When half-Heusler RuTeZr is calculated with r2SCAN meta-GGA (remark: without LO-TO splitting), the highest phonon wavenumber at q = 0 (without LO–TO splitting) is 210 1/cm.
When rhombohedral La7Mo7O30 (R-3, no. 148) is calculated with r2SCAN+U, the enthalpy of formation is -2.84 eV per atom.
When RbTa3O6 (P-62m) is calculated with r2SCAN+rVV10, the density is 7.59 g/cm^3, the energy above the convex hull of competing phases is 149 meV/atom and the cohesion energy is 6.95 eV per atom.
When double perovskite La2MgO6Zr is calculated with PBE0, the PBE0 band gap is 6.70 eV.